Compound	Case	Functional	Remark	Result
monoclinic (P21/c) HfO2 with Sm on 12.5% of the cation sites and compensating vacancies on 3.12% of the O sites	stress-free, one quasi-random Hf28Sm4O62 cell	r2SCAN+rVV10	-	average QTAIM atomic charge of Sm 2.20 e; average QTAIM atomic charge of Hf 2.71 e; average QTAIM atomic charge of O -1.37 e
tetragonal (P42/nmc) Hf0.5Zr0.5O2 with Sm on 18.8% of the cation sites and compensating vacancies on 4.69% of the O sites	stress-free, one quasi-random Hf13Zr13Sm6O61 cell	r2SCAN+rVV10	the tetragonal cell is distorted, and is tetragonal only on average; nearer to cubic than to tetragonal	average QTAIM atomic charge of Sm 2.22 e; average QTAIM atomic charge of Hf 2.72 e; average QTAIM atomic charge of Zr 2.69 e; average QTAIM atomic charge of O -1.37 e